Computed values

Calculations on In4Sb3N in P-43m with PET-OMAD-S (machine-learned potential) yield a mixing enthalpy with respect to F-43m InSb and F-43m InN of 157.0 meV per atom.